DFT results

| Formula | Space group | System | Functional | Remark | Result | lab value |
|---|---|---|---|---|---|---|
| rhombohedral Bi (0001) surface | R3̄m, #166 | 11.6 Å thick | LDA | doubtful | work function 4.28 eV | Bi (R-3m): work function 4.25 eV (photoelectric) |
| 4H-BaMnO3 | P63/mmc | - | r²SCANh | not the ground state | theoretical band gap 1.93 eV | - |
| PtNiSi2 | P4mm | Co substituting for Pt, 1 in 8 | PBEsol | - | density of states within about 0.4 eV of the Fermi level 0.247 states/eV per atom | - |
| ordered Ga₀.₄Al₀.₆As | Imm2, #44 | - | PBE | doubtful: it includes the strain energy of another functional's geometry | energy of formation -0.42 eV/atom | - |
| ZrHf₂S₅Se | Cm, #8 | two-dimensional crystal, 2-layer | PET-OMat-S+D3(BJ) (machine-learned potential) | - | cleavage energy 0.43 J/m2 | - |
| cadmium titanium tin oxide (Cd₂TiSnO₆) | R3, #146 | antimony-on-cadmium substitution (SbCd) (site 1 of 2), 1 in every 8 substituted | PET-OMAD-S (machine-learned potential) | - | substitution energy 0.61 eV | - |
| ordered Al₀.₂₅In₀.₇₅N | P4̄3m, #215 | iron-on-aluminum substitution (FeAl), 1 in every 4 substituted | r2SCAN | - | lattice constant a 4.846 Å; mean distance from the doped site to its 4 nearest neighbours 1.985 Å; change in volume per atom 0.750 % | - |
| SnSi3 | P3m1 | - | PET-OMAD-S (machine-learned potential) | - | volume 23.2 Å³/atom | - |
| ordered Sn₀.₂₅Si₀.₇₅O₂ | P2, #3 | - | MS2 | doubtful: it includes the strain energy of another functional's geometry | energy of formation -2.46 eV/atom | - |
| Mn-Co-Au-Al compound Mn₂CoAuAl₄ | Pmmm, #47 | - | PET-OMat-S (machine-learned potential) | - | volume 13.6 Å³/atom | - |
| 3R-MoTe₂ | R3m, #160 | two-dimensional crystal, 2-layer | rVV10 | - | mean distance to the nearest neighbour 2.764 Å; height between the outermost atoms 10.78 Å; mean spacing of the layers 7.130 Å | - |
| titanium tin selenide (TiSnSe₄) | Imma, #74 | - | PBEsol | - | volume 24.2 Å³/atom | - |